Simulation summary

At the r²SCAN+rVV10 level, the reaction Ru(EtCp)2 → C14H17Ru* + H* (by C-H scission, on the surface's metal atoms; Ru(EtCp)2 = bis(ethylcyclopentadienyl)ruthenium) at a full inhibitor layer of butanethiol (bound by BuSH → C4H9S* + ½ H2; 5.7 per nm²), less one molecule per cell, on (0001)-oriented Ru with a (2×2) superstructure of hcp-bound O (one O per four surface Ru atoms) (supercell area of 1.76 nm²) (remark: an unconfirmed saddle; the reference layer relaxed to a lower form) shows a Bader net atomic charge of the reacting C at the saddle point of -0.18 e and a Bader net atomic charge of the reacting H at the saddle point of -0.08 e.